formula	space group	case	theory	remark	result
zinc-blende gallium nitride	-	Cr_Ga, 3.7% Cr	mBEEF	-	net spin moment of the cell 2.933 μB; largest spin moment on one atom 2.805 μB
SiSTe	P-1	Al_Si, 1 in 12	DD-PBE0	doubtful	net spin moment of the cell 1 μB